Computed values

According to r2SCAN+rVV10, Rb2CuPS4 (space group Fddd) has a m_e*[001] of 1.1 m₀, an electron effective mass along b of 1.8 m₀ and an electron effective mass along a of 5.0 m₀.

At the r2SCAN with spin–orbit coupling level, orthorhombic Rb₃RhO₃ (space group Cmcm) shows a spin splitting ΔE_VB of 0.00 meV, a valence-band spin-splitting coefficient α of 0.00 eV Å, a spin splitting of the conduction band of 0.00 meV and a conduction-band spin-splitting coefficient α of 0.00 eV Å.